Computed values

GGA-PBEsol predicts that Li2PbCrO4 (I-42m) (remark: doubtful: the cell is unstable against strain in DFT) has a B0 of 88 GPa. r²SCAN gives ZnN (F-43m) (on the lattice of CoN) a density of states within about 0.2 eV of the Fermi energy of 0.594 states/eV per atom and a Fermi-surface average of vF of 5.579 10⁵ m/s. PET-OMat-S (machine-learned potential) gives Pt7In (Fm-3m, cubic) a polycrystalline longitudinal elastic wave velocity vl of 3.748 km/s, a transverse elastic wave velocity in the polycrystal of 1.510 km/s and a θD^el of 201.8 K. MACE-MPA-0 (machine-learned potential) predicts that BiGa2AlN4 (Aem2, orthorhombic) has a B0 of 145 GPa. r²SCAN predicts that Pu4As3P (Pm-3m) (+0.5% biaxial strain in the (001) plane) (remark: doubtful: the cells may be in different spin or electronic states, so their differences needn't come from the stated change) has a density of states within about 0.2 eV of the Fermi energy of 0.869 states/eV per atom, a spin polarization near the Fermi level of 98.79 %, a highest spin magnetic moment among all atomic sites of 4.758 Bohr magnetons and a total energy per atom referenced to zero strain of -6.503 meV/atom. HISS predicts that YNiSi (I41md, tetragonal) has a computed energy gap of 0.0 eV. v2-sregTM gives Ti3S4Te2 (P3m1, trigonal) a density of states within about 0.2 eV of the Fermi energy of 0.380 states/eV per atom. r²SCAN predicts that HgSe (I-43m) has a cell parameter a of 8.462 Å, a density ρ of 6.128 g/cm^3 and a mean nearest-neighbor separation of 2.547 Å. In the lab, HgSe (F-43m) shows a density of 8.25 g/cm³ (300 K). GGA-PBEsol gives Zn2P2O7 (P21/c) a lowest ω_opt(Γ) (< 0 if imaginary) of 62.13 cm-1, a relative permittivity εr (electronic contribution, averaged over directions) of 3.180 and a directionally averaged long-wavelength refractive index of 1.783. mBEEF gives KInS2 (C2, monoclinic) an electron band mass of 0.41 m_e. PET-OMat-S (machine-learned potential) predicts that RuCo3Al4 (P4/mmm, tetragonal) has a B0 of 178 GPa. PET-MAD-S 1.6 (machine-learned potential) predicts that CsHgInF6 (P312, trigonal) has a lowest ω_opt(Γ) (< 0 if imaginary) of 46.48 cm-1. HSE06 gives Pt5Ni (P4/mmm, tetragonal) (spin-polarized, FM) a density of states within about 0.4 eV of the Fermi energy of 0.565 states/eV per atom, a spin polarization near the Fermi level of -40.85 % and a highest spin magnetic moment among all atomic sites of 1.271 Bohr magnetons. GGA-PBEsol gives SrCaFeN2 (C2/m, monoclinic) (uniaxially strained by -2.25% along [100]) a harmonic mean of the directional hole effective masses of 0.922 m_e, a highest spin magnetic moment among all atomic sites of 2.083 Bohr magnetons, a total energy per atom referenced to zero strain of 1.151 meV/atom and a σ (uniaxial, tension positive) of -0.816 GPa. vdW-DF gives Ni7PtSn8 (P-3m1) a cell volume per atom of 19 Å^3/atom. GGA-PBEsol predicts that Cd3S2Te (Cm, monoclinic) (+4.5% (001) biaxial strain, out-of-plane dimension fixed) has a computed minimum direct band gap of 0.371 eV. GGA-PBEsol predicts that Cd6Cu (R-3, rhombohedral) has a density of states within about 0.2 eV of the Fermi energy of 0.293 states/eV per atom. MACE-MPA-0 (machine-learned potential) gives InRu2P (Cmcm, orthorhombic) (remark: doubtful: it relaxed to a cell whose proportions differ from the given one's by over 8%; without LO-TO splitting) a highest Γ-point phonon frequency of 422 cm-1. PBEsol+DMFT gives MnNi5Ga4 (P4/mmm) a long-time d-shell moment in the paramagnet (maximum over sites) of 3.514 Bohr magnetons and a largest instantaneous d-shell magnetic moment of 3.671 Bohr magnetons. GGA-PBEsol predicts that calcium astatide (CaAt2) (P-3m1, trigonal) (+3% (0001) biaxial strain, out-of-plane dimension fixed) has a harmonic mean of the directional hole effective masses of 0.661 m_e. r²SCAN gives Fe2Co3Ga (C2/m, monoclinic) a density of states within about 0.2 eV of the Fermi energy of 0.460 states/eV per atom, a spin polarization near the Fermi level of -39.76 % and a highest spin magnetic moment among all atomic sites of 2.804 Bohr magnetons. GGA-PBEsol predicts that HgS (R3m) has a reflectivity R(λ = 589 nm) of 29.02 %, a refractive index at 589 nm of 3.105, an imaginary part of the refractive index at 589 nm of 0.804, a refractive index at 193 nm of 2.252 and an imaginary part of the refractive index at 193 nm of 1.505. When HgS (cinnabar, P3121) is measured, the refractive index is 2.854 (at 589 nm). WC predicts that CdHg3Zn3S7 (R3m, rhombohedral) has a harmonic mean of the directional hole effective masses of 0.195 m_e. r²SCAN predicts that InNiF6 (R-3) (spins alternating (0001) planes) has a density of states within about 0.4 eV of the Fermi energy of 0.342 states/eV per atom and a highest spin magnetic moment among all atomic sites of 0.961 Bohr magnetons. HISS predicts that WCoPt6 (Fmmm) (on the lattice of WCoNi6) has a density of states within about 0.2 eV of the Fermi energy of 0.415 states/eV per atom. PBEsol+DMFT gives mu-Nb6Co7 (R-3m, rhombohedral) a long-time d-shell moment in the paramagnet (maximum over sites) of 0.457 Bohr magnetons, a largest instantaneous d-shell magnetic moment of 1.760 Bohr magnetons and a quasiparticle mass enhancement of 1.387. WC gives Mg2RuH6 (Fm-3m) a computed energy gap of 3.0 eV. SevenNet-l3i5 (machine-learned potential) predicts that cubic thallium cadmium trifluoride has a cell volume per atom of 18 Å^3/atom. MACE-MPA-0 (machine-learned potential) gives nickel monogermanide (NiGe) (P213, cubic) an E_f of -0.2 eV per atom. GGA-PBEsol predicts that TiTa4Fe5 (P4/mmm) (+1.2% biaxial strain in the (001) plane) (remark: doubtful) has a net magnetization of 0.4 Bohr magnetons per atom. optB88-vdW gives La4Y2Si3Se3 (C2/m) (remark: doubtful: it includes the strain energy of another functional's geometry) an E_f of -1.4 eV per atom. PET-OMat-S (machine-learned potential) predicts that Mn8Sn (I4/mmm, tetragonal) has a cell volume per atom of 12 Å^3/atom.